1. α-cristobalite SiO2(101) with 4.9 single silanols per nm², band of the O-H stretch of weakly hydrogen-bonded OH bonded to Hf and Si (mixed with the O-H stretch of hydrogen-bonded OH bonded to Si; one mode per cell) at the reacting site after the step O-HfCl3* + Me2NNH2 → O-HfCl2(NHNMe2)* + HCl (earlier: HfCl4 binds at O-H and loses Cl as HCl), 1.6 nm² cell: rev-vdW-DF2 (remark: not checked against measurements; the product may have lower forms) infrared intensity (per cell, field normal to the surface) 1.0 km/mol
2. In-Ga-Zn oxide (amorphous, 1:3:6 metal atomic ratio), O atom (bonded to 1 In, 1 Ga and 1 Zn at 1.85 to 2.13 Å), defect-free, quenched sample 7: r²SCAN (remark: such values missed their lab check; a learned potential made the glass) quadrupole coupling C_Q of ¹⁷O 3.36 MHz, field-gradient asymmetry η 0.56
3. adsorbate-free α-Al$_2$O$_3$(0001), gain peak (mostly the symmetric N-C stretch of CH3 bonded to N) in the infrared difference spectrum (after less before, reacting groups only, field normal to the surface, 20 cm-1 line width) of the step SiMe2(NMe2)2 → SiMe2(NMe2)* + NMe2*, 1.4 nm² cell: r2SCAN+rVV10 (remark: not checked against measurements; other bonds also changed, which the equation doesn't show; the product may have lower forms) infrared intensity gained (per cell, as that of one line of the same height) 51 km/mol
4. β-Si$_3$N$_4$(0001) covered with NH$_2$ (6.0 nm⁻²) and NH (6.0 nm⁻²), band of the C-N stretch of N bonded to C and Mo (mixed with the Mo-N stretch of N bonded to C and Mo; the higher in wavenumber of 2 such; one mode per cell) at the reacting site after the step N-H* + Mo(NtBu)2(NMe2)2 → N-Mo(NtBu)2(NMe2)* + HNMe2, 1.5 nm² cell: rev-vdW-DF2 (remark: the product may have lower forms) mean length of the stretching bonds 1.442 Å